Calculated properties

Compound, Symmetry, Functional, Result
NbPt9Zn2, "P4/mmm, tetragonal", r2SCAN, states at Fermi level with spin-orbit coupling 0.67 per eV per atom; cohesive energy with spin-orbit coupling 5.14 eV/atom
LaEuIr2B2N2, "P4mm, tetragonal", r2SCAN, states at Fermi level with spin-orbit coupling 0.65 per eV per atom
Hf4CuGaC2, "P-6m2, hexagonal", r2SCAN, states at Fermi level with spin-orbit coupling 0.48 per eV per atom
Hf3RhGe3, "C2/m, monoclinic", r2SCAN, states at Fermi level with spin-orbit coupling 0.39 per eV per atom
Ca2ScIrO6, "P21/c, monoclinic", r2SCAN, states at Fermi level with spin-orbit coupling 0.25 per eV per atom; cohesive energy with spin-orbit coupling 5.81 eV/atom
Sc2IrSi2, "P4/mbm, tetragonal", r2SCAN, states at Fermi level with spin-orbit coupling 0.58 per eV per atom; cohesive energy with spin-orbit coupling 5.82 eV/atom
PuTa4S8, C2/m, r2SCAN, states at Fermi level with spin-orbit coupling 0.24 per eV per atom
V6Rh5Pt, "Immm, orthorhombic", r2SCAN, states at Fermi level with spin-orbit coupling 0.78 per eV per atom; cohesive energy with spin-orbit coupling 5.39 eV/atom